Simulation summary

With r2SCAN, we obtain for Th₂S₅ (space group Pbcn) a number of electrons in occupied 6d states per Th atom of 2.2, a number of electrons in occupied 5f states per Th atom of 0.6, an occupied Th 5f band center relative to the valence band maximum of -1.82 eV, a number of electrons in occupied 3p states per S atom of 4.4 and an occupied S 3p band center relative to the valence band maximum of -2.60 eV.
Calculations on Sc4RuCu2In (space group R-3m) with r2SCAN yield an ε1 at 633 nm of 3.9 and an Im(ε) at 633 nm of 14.
Calculations on ZrCoPtZn (space group F4̄3m) with r2SCAN yield a net magnetic moment μ of 0.0 μB/atom.
Calculations on La3AgSn2 (space group Pnma) with r2SCAN yield an average net Bader charge per La atom of 1.30 e, an average net Bader charge per Ag atom of -0.83 e and an average net Bader charge per Sn atom of -1.53 e.